Calculations on YPO₄·2H₂O (C2/c) with r2SCAN+rVV10 yield a n(O 2p) per atom summed over filled states of 5.0 and an occupied O 2p band centre relative to the VBM of -2.55 eV.